Simulation summary

Compound & Symmetry & Theory & Remark & K$_{0}$ [GPa] \\
\hline
Ag2PbS2Te & Imm2 & PET-OMat-S (machine-learned potential) & - & 41 \\
ordered HgGa$_{0.5}$Al$_{0.5}$ & C2/m, No. 12 & DFT-HSE06 & - & 49 \\
Mg$_{3}$CdZn$_{2}$Se$_{6}$ & P3m1, No. 156 & PET-MAD-S 1.6+D3(BJ) (machine-learned potential) & - & 53 \\
PbMg$_{3}$Se$_{2}$Te$_{2}$ & Amm2, No. 38 & PET-MAD-S 1.6 (machine-learned potential) & - & 35 \\
Ta$_{2}$Nb$_{4}$CN$_{2}$ & C2, No. 5 & DFT-PBEsol & - & 280 \\
chalcopyrite silver aluminum telluride & - & DFT-PBEsol & - & 50 \\
WPdCo & Cmcm, No. 63 & PET-OMat-S (machine-learned potential) & - & 245 \\
TaTi$_{4}$CN$_{4}$ & P3m1, No. 156 & SevenNet-0 (machine-learned potential) & - & 295 \\
Cs2FeF5 & P4/mmm & DFT-PBEsol & - & 24 \\
In2GaAlSb4 & Pmm2 & DFT-PBEsol & - & 46 \\
HfMoB2 & Amm2 & DFT-PBEsol & - & 261 \\
CaNbSbO6 & Cm & MACE-MPA-0 (machine-learned potential) & - & 82 \\
Li2Tl2STe3 & C2 & MACE-MPA-0 (machine-learned potential) & - & 24 \\
ScTiInAl & I4/mmm, No. 139 & DFT-PBEsol & - & 91 \\
W$_{2}$TiAl & P4$_{2}$/mmc, No. 131 & PET-OMAD-S (machine-learned potential) & - & 194 \\
Li$_{9}$NTe$_{3}$ & Pm$\bar{3}$m, No. 221 & PET-OMat-S (machine-learned potential) & - & 32 \\
LaAg2Al2 & I4/mmm & PET-MAD-S 1.6 (machine-learned potential) & doubtful: it relaxed to a cell whose proportions differ from the given one's by over 8% & 76 \\
Co$_{2}$Ga$_{3}$ & P$\bar{3}$m1, No. 164 & HISS & - & 173 \\
Pb2As2STe4 & R3m & rVV10 & - & 35 \\
VSi4C5 & P3m1 & DFT-PBEsol & - & 215 \\
RhNiCd2 & P4/mmm, tetragonal & DFT-HSE06 & - & 135 \\
Ti2AlRh & P4/mmm & N12 & - & 138 \\
La$_{4}$O & Pm$\bar{3}$m, No. 221 & BEEF-vdW & - & 46 \\
Sc$_{3}$AlN & Cmmm, No. 65 & DFT-PBEsol & - & 106 \\